K2MgPdF6 [Pmma] by r2SCAN => D_calc 3.80 g/cm^3, E_hull (compound itself excluded from the hull) 16 meV per atom, cohesive energy per atom 4.11 eV atom⁻¹
TiCl₃ [Immm, no. 71] by r²SCAN+rVV10 => D_calc 2.47 g/cm^3, E_hull (compound itself excluded from the hull) 197 meV per atom, cohesive energy per atom 4.00 eV atom⁻¹; vs measured: TiCl3 (hexagonal): density = 2.64 g/cm³ (298 K); TiCl3 (phase not stated): cohesive energy = 3.93 eV per atom (heats of formation)
full-Heusler ScPt₂Sn by PBE => D_calc 12.67 g/cm^3, E_hull (compound itself excluded from the hull) 63 meV per atom, cohesive energy per atom 5.47 eV atom⁻¹, N(E_F) 0.51 per eV per atom
beta-HgS [F4̄3m, no. 216] by r2SCAN => D_calc 7.42 g/cm^3, cohesive energy per atom 1.92 eV atom⁻¹, N(E_F) 0.004 per eV per atom; vs measured: density = 7.7 g/cm³ (zincblende, 300 K), cohesive energy = 95 kcal/mol (four-coordinate structure)
K2AgF6 [I4/mmm] by r2SCAN => D_calc 3.52 g/cm^3, cohesive energy per atom 3.09 eV atom⁻¹
ErPtSb [F-43m] by PBE => D_calc 11.30 g/cm^3, E_hull (compound itself excluded from the hull) -175 meV per atom, N(E_F) 0.00 per eV per atom
Sb2O3 [I-43m] by PBE => D_calc 3.05 g/cm^3, E_hull (compound itself excluded from the hull) 74 meV per atom, cohesive energy per atom 4.16 eV atom⁻¹; vs measured: Sb2O3 (phase not stated): density = 5.5 g/cm³, cohesive energy = 4.14 eV per atom (heats of formation)
O3-LiVO₂ by r²SCAN+U => D_calc 4.17 g/cm^3, E_hull (compound itself excluded from the hull) -33 meV per atom; vs measured: density = 4.4 g/cm³
KAuSe [Cmcm, no. 63] by PBE => D_calc 5.38 g/cm^3, E_hull (compound itself excluded from the hull) -40 meV per atom, cohesive energy per atom 2.93 eV atom⁻¹
Hf3TaB4 [Pmm2] by r2SCAN => D_calc 12.68 g/cm^3, E_hull (compound itself excluded from the hull) 30 meV per atom, cohesive energy per atom 7.27 eV atom⁻¹, N(E_F) 0.36 per eV per atom
SiP₂ [P3̄m1, no. 164] by r²SCAN+rVV10 => D_calc 3.31 g/cm^3, E_hull (compound itself excluded from the hull) 299 meV per atom, cohesive energy per atom 3.84 eV atom⁻¹, N(E_F) 0.39 per eV per atom
Ba2PbSe4 [P21/m] by r2SCAN => D_calc 5.54 g/cm^3, E_hull (compound itself excluded from the hull) 123 meV per atom, cohesive energy per atom 3.88 eV atom⁻¹